- GaAl3P2As2(11-20) slab (space group P3m1, trigonal), film thickness 3.9 Å: DFT-r2SCAN IP 6.00 eV
- Ga2Al5P7 (space group Imm2), neutral Al vacancy (site 3 of 3), 28-atom cell: DFT (LDA) (remark: doubtful) total spin magnetic moment of the cell 1.096 μ_B
- Mn2ClI5 (space group Amm2, orthorhombic): rev-vdW-DF2 magnetic moment per atom 1.00 μ_B/atom
- Ba2Pt5Ga4 (space group Fmmm, orthorhombic), substitutional Zn impurity at the Ga site, site fraction 1/12: r2SCAN+SOC density of electronic states g(E) within roughly 0.4 eV on either side of the Fermi level 0.363 states/eV per atom